NaCl-type CsI by r2SCAN+rVV10 -> rms displacement along one axis at 0 K (Cs) 0.055 Å, rms displacement along one axis at 0 K (I) 0.056 Å
Ca$_{2}$MgAs$_{2}$ (Cmc2$_{1}$) by r2SCAN+rVV10 -> rms displacement along one axis at 0 K (Ca) 0.054 Å, rms displacement along one axis at 0 K (Mg) 0.057 Å, rms displacement along one axis at 0 K (As) 0.044 Å